Q: What does optB88-vdW give for the (101) surface of TlSe-type InTlTe2 (slab thickness = 10.8 Å) (remark: doubtful: it includes the strain energy of another functional's geometry)?
A: The specific surface energy is -0.12 J m-2.

Task: estimate the MACE-MPA-0+D3(BJ) (machine-learned potential) result for MgSn5O6 [Pm].
Answer: G_Hill 20.13 GPa, Hill Young's modulus EH 53.15 GPa and Poisson's ratio (Hill) 0.320

Task: estimate the PW91 result for the (100) surface of alpha-cristobalite silicon dioxide [P41212] (slab thickness = 5.0 Å).
Answer: ionization energy 8.65 eV
Measurements on SiO2 (amorphous) find an ionisation energy of 9.4 eV.

Task: estimate the RPBE result for the (110) surface of CsKS [F-43m] (slab thickness = 8.2 Å).
Answer: specific surface energy 0.21 J m-2

Task: estimate the DFT (PBEsol) result for neutral Ar(i) in ordered Ge0.1Si0.9 [R3m] (supercell size: 40 atoms, chemical potential limit: Ge-rich) (remark: doubtful: the cell, or its vacuum, may be too small for this result).
Answer: formation energy 4.91 eV

Task: estimate the rev-vdW-DF2 result for Cr(Hf) in WHfS2Se2 [P3m1] (1/4 substitution).
Answer: DOS near EF (about ±0.4 eV) 0.207 states/eV per atom, spin polarization ratio near the Fermi energy 13.94 %, total spin moment per cell 2.256 Bohr magnetons and maximum atom-resolved spin moment 2.076 Bohr magnetons

Q: What does MACE-MPA-0 (machine-learned potential) give for neutral Va(Ag) in CoAgAs4 [P21/c] (relative to the pure elements, supercell of 24 atoms)?
A: The formation energy is -0.03 eV.

Q: What does DFT (PBEsol) give for neutral Va(Ti) (14-fold site) in Ti2Ga [P63/mmc] (supercell size: 36 atoms, chemical potential limit: Ti-rich)?
A: The formation energy is 1.67 eV.

Q: What does DFT (PBE) give for P(N) (next to 3 Mo and 3 Ta) in TaWMoN3 [P3m1] (1/12 substitution)?
A: The DOS near EF (about ±0.4 eV) is 0.433 states/eV per atom.

Q: What does DFT-LDA give for Au(Cu) in NiAs-type SnCu [P63/mmc] (25% Au doping)?
A: The a-axis lattice constant is 4.134 angstrom, the lattice constant c is 5.070 angstrom, the mean dopant-site bond length (CN = 8) is 2.752 angstrom and the volume change per atom is 5.629 %.

Task: estimate the DFT (r2SCAN) result for S(N) (site 6 of 6) in Hf2ZrTa3N6 [P3m1] (1/24 substitution).
Answer: a-axis lattice constant 3.057 angstrom, lattice constant c 16.82 angstrom, mean dopant-site bond length (CN = 6) 2.385 angstrom and volume change per atom 2.017 %

Q: What does DFT (PBEsol) give for a sheet of MoSeS [Pm] (2 layers) (remark: doubtful)?
A: The ionization energy is 5.07 eV.

Task: estimate the DFT-LDA result for HfVH4 [R-3m] (remark: doubtful).
Answer: DOS near EF (about ±0.4 eV) 0.512 states/eV per atom and maximum atom-resolved spin moment 0.276 Bohr magnetons

Q: What does SevenNet-l3i5 (machine-learned potential) give for Sn(Bi) (site 1 of 3) in a sheet of Bi3SbSe3Te3 (1/6 substitution)?
A: The substitutional energy is -0.03 eV.

Task: estimate the DFT (PBEsol) result for the (010) surface of ordered WGe0.5Si1.5 [Amm2] (slab thickness = 9.2 Å).
Answer: vacuum work function 4.47 eV

Task: estimate the r2SCAN+rVV10 result for Mg2CdZn3O6 [R3].
Answer: calculated VBM–CBM gap 1.72 eV

Task: estimate the DFT (PBEsol) result for the (11-20) surface of GaBSb2 [R3m] (slab thickness = 4.0 Å).
Answer: avg. NN distance rNN 2.296 angstrom, film thickness measured between the outermost atomic centers 2.944 angstrom and minimum interatomic distance 2.177 angstrom

Q: What does r2SCAN+rVV10 give for the (010) surface of Ga3P2Sb [Imm2] (slab thickness = 6.1 Å)?
A: The vacuum work function is 4.76 eV.

Task: estimate the MS2 result for the (100) surface of Ga3P2As [I-4m2] (slab thickness = 5.8 Å).
Answer: CBM depth below vacuum 5.02 eV

Task: estimate the DFT (PBE) result for the (110) surface of HfTi2Fe [P4/mmm] (slab thickness = 4.2 Å) (remark: doubtful).
Answer: vacuum work function 3.98 eV

Q: What does DFT (PBEsol) give for As(Se) in FeSe (ferrous selenide) [P63/mmc] (25% As doping) (remark: doubtful)?
A: The a-axis lattice constant is 3.666 angstrom, the mean dopant-site bond length (CN = 6) is 2.427 angstrom and the volume change per atom is -3.120 %.

Q: What does HSE06@PBE give for B3P2Sb [P3m1]?
A: The calculated VBM–CBM gap is 0.87 eV.

Task: estimate the DFT (PBEsol) result for Li(Cu) in CuSnO2 [P4/nmm] (25% Li doping).
Answer: DOS near EF (about ±0.4 eV) 0.314 states/eV per atom

Q: What does DFT (r2SCAN) give for CoAgCu [P3m1] (remark: not the ground state)?
A: The calculated VBM–CBM gap is 0.00 eV.